- 4H-SiC in P63mc, S on C's site next to interstitial O, 4H polytype, charge 0, Cs symmetry, local vibrational mode: the highest of 2: r2SCAN (remark: the structure may be metastable in r2SCAN; may lie within the host's longitudinal optical band) Δω_harm (¹⁶O → ¹⁸O at the defect O) -14.2 cm^-1
- monoclinic ZrO2 in P21/c, #14, H_i, charge -1, C1 symmetry, local vibrational mode: the 2nd highest of 3: r2SCAN deuterium isotopic shift Δν in the harmonic approximation (D substituted for the defect H) -378.8 cm^-1, ν(H)/ν(D) (harmonic, H → D at the defect) 1.392